Within r²SCAN+rVV10, a 3-atom Mg cluster on hydroxylated monoclinic HfO2(-111), with 2.3 terminal OH and 2.3 bridging OH per nm² (lowest-energy structure found, unreacted with the surface) (remark: this method missed its lab check; may include a change of the surface itself) is found to have a detachment energy of one atom to an isolated adatom of 0.25 eV. magnesium cluster containing 4 atoms on alpha-cristobalite SiO2(101), single silanol density 4.9 per nm² (lowest-energy structure found, unreacted with the surface) was studied in r²SCAN+rVV10 (remark: this method missed its lab check; may include a change of the surface itself), where its detachment energy of one atom to an isolated adatom equals 1.17 eV.